Computed values

plasma-free ALD of Rh metal on Rh(111) with [RhCl(CO)2]2 and H2, doses: 10 Pa for 2 s then 100 Pa for 10 s, with 5 s purges
functional: a mean-field microkinetic model on rev-vdW-DF2 (worse than guessing on published processes)
remark: this model missed its lab check; the model has no sink for the precursor's carbon, so any that stays limits growth; unlimited, CVD-like growth from an endless supply of gas
net Rh GPC at 300 °C: 11 atoms/nm²
net Rh GPC at 400 °C: 280 atoms/nm²

Au_6 on clean β-Si3N4(0001), non-reacted adsorption configuration
functional: rev-vdW-DF2
remark: the same calculation in r2SCAN+rVV10 missed its lab check; the surface is metastable, as it has a lower form; the flat form isn't level
energy of the heaped or upright form less the flat-lying form: -0.17 eV

aqueous conversion of [AlCl2(OH)(H2O)3] (octahedral, singlet) to [AlCl2(OH)(H2O)] (tetrahedral, singlet), reaction balanced with liquid water
functional: LC-ωPBE-D3(BJ)/SMD//B3LYP-D4 with no outer waters
remark: not checked against measurements
ΔG⦵ at 25 °C: -10.3 kJ mol⁻¹

an O vacancy holding two H in amorphous InGaZnO4 of low density (4.75 g/cm³), mean over sites
functional: HSE06 (relaxed in HSE06) + transition-state theory with r2SCAN prefactors
remark: a learned potential made the glass; not checked against measurements; a larger cell would probably lower r2SCAN's barrier at some sites
log10 hop frequency per second over the lowest barrier taking two H bonded to metals to one H bonded to a metal plus a hydroxyl, charge 0, 100 °C: -4.3
log10 hop frequency per second over the lowest barrier taking two H bonded to metals to one H bonded to a metal plus a hydroxyl, charge 0, 250 °C: 0.7
log10 hop frequency per second over the lowest barrier taking two H bonded to metals to one H bonded to a metal plus a hydroxyl, charge 0, 400 °C: 3.6